Calculated properties

Calculations on thermal ALD of tungsten on W(110) with W(C₆H₆)₂ as the precursor, followed by NH₃ and then H₂ (doses: 10 Pa for 2 s then 100 Pa for 10 s then 100 Pa for 10 s, with 5 s purges) with a mean-field microkinetic model on r²SCAN+rVV10//rev-vdW-DF2 (worse than guessing on published processes) (remark: this model missed its lab check; the model has no sink for the precursor's carbon, so any that stays limits growth; saturation is unsure, as dense layers rebuild the surface; no growth of W, with solid WC favoured; that may be false, as this functional puts deposition too far uphill; the lack of growth may be false, as a ligand can't leave in the model) yield a net growth per cycle (GPC) of W at 100 °C of 0.00 atoms/nm².